Calculated properties

According to r²SCAN+rVV10, a free-standing (010) film of 6 cation layers cut from polar orthorhombic (Pca21) Hf0.5Zr0.5O2 (polar axis c, Hf and Zr in alternate planes, at -3% biaxial strain, bare) (remark: not checked against measurements) has an in-plane stress along the cell's 4.91 Å edge (of the equally strained bulk crystal, positive if tensile) of -12.35 GPa, an in-plane stress perpendicular to the cell's 4.91 Å edge (of the equally strained bulk crystal, positive if tensile) of -13.46 GPa, an in-plane shear stress magnitude along the cell's 4.91 Å edge (of the equally strained bulk crystal) of 0.09 GPa, a surface stress along the cell's 4.91 Å edge (positive if tensile) of 4.06 N/m, a surface stress perpendicular to the cell's 4.91 Å edge (positive if tensile) of 5.62 N/m and a magnitude of the shear surface stress along the cell's 4.91 Å edge of 3.89 N/m.